Calculated properties

compound  symmetry  system  functional  remark  result
monoclinic HfO$_2$  P2$_1$/c, monoclinic  Rh-for-Hf substitution, spin-polarized, total moment 1 μB at charge state -2 and 0 μB at charge state -3, not the lowest-energy structure but a metastable one at charge state -3  HSE  a lower electronic state was found; the host also self-traps holes; such energies were too low in their lab check  vertical optical emission energy, defect to valence band, charge -3 before capture 2.71 eV
beta-Si$_3$N$_4$  -  Pt-for-Si substitution, spin-polarized, total moment 1 μB at charge state -1 and 0 μB at charge state -2  HISS  the spin is unsure; such values missed their lab check  E$_{em}$^vert (e⁻ capture, initial q = -1) 2.07 eV; E$_{abs}$ for electron photoemission to the conduction band from q = -2 (vertical) 3.82 eV; vertical optical emission energy, defect to valence band, charge -2 before capture 2.80 eV; vertical photoionization energy for hole emission from charge state -1 4.56 eV
β-Ga$_2$O$_3$  C2/m, monoclinic  Li-for-Ga substitution, Ga site with O coordination number 4 and average bond distance 1.84 Å, supercell moment 3 μB for charge +1, 2 μB for charge 0, metastable atomic arrangement for charge 0  DD-r2SCAN  the spin is unsure; the host also self-traps holes; such values missed their lab check  vertical optical emission energy, defect to valence band, charge 0 before capture 0.57 eV; vertical photoionization energy for hole emission from charge state +1 3.25 eV
GaN  -  Ti interstitial defect, spin-polarized, total moment 0 μB at charge state +4 and 1 μB at charge state +3  HSE  an unsure charge correction; such energies were too low in their lab check  E$_{em}$^vert (e⁻ capture, initial q = +4) 1.76 eV; E$_{abs}$ for electron photoemission to the conduction band from q = +3 (vertical) 3.19 eV; vertical photoionization energy for hole emission from charge state +4 1.45 eV
InGaZnO4  P2/m  interstitial F, with its cations ordered, net spin 1 μB at charge 0 and 0 μB at charge -1  DD-r2SCAN  such values missed their lab check  E$_{em}$^vert (e⁻ capture, initial q = 0) 0.58 eV; E$_{abs}$ for electron photoemission to the conduction band from q = -1 (vertical) 3.72 eV; vertical optical emission energy, defect to valence band, charge -1 before capture 0.36 eV; vertical photoionization energy for hole emission from charge state 0 3.50 eV
baddeleyite (ZrO$_2$)  -  S-for-O substitution, O site with Zr coordination number 3 and average bond distance 2.09 Å, supercell moment 0 μB for charge +6, 1 μB for charge +5, metastable atomic arrangement for charge +5  HISS  it has rearranged away from the named sites; one charge is never the lowest (negative U); an unsure charge correction; such values missed their lab check  E$_{em}$^vert (e⁻ capture, initial q = +6) 0.54 eV; E$_{abs}$ for electron photoemission to the conduction band from q = +5 (vertical) 2.48 eV
zincblende Si$_{0.5}$Ge$_{0.5}$  F$\bar{4}$3m, cubic  Ge monovacancy next to a Sb-for-Si substitution, atomically ordered alloy, net magnetization 0 μB/cell (q = -1), 1 μB/cell (q = -2)  r²SCAN  it has rearranged away from the named sites; the same atoms are lower as another defect; such energies were too low in their lab check  E$_{em}$^vert (e⁻ capture, initial q = -1) 0.12 eV; vertical photoionization energy for hole emission from charge state -1 0.66 eV
Si  -  substitutional N atom, spin-polarized, total moment 1 μB at charge state 0 and 0 μB at charge state -1  DD-r2SCAN  such values missed their lab check  E$_{em}$^vert (e⁻ capture, initial q = 0) 0.06 eV; E$_{abs}$ for electron photoemission to the conduction band from q = -1 (vertical) 0.46 eV; vertical optical emission energy, defect to valence band, charge -1 before capture 0.69 eV; vertical photoionization energy for hole emission from charge state 0 1.09 eV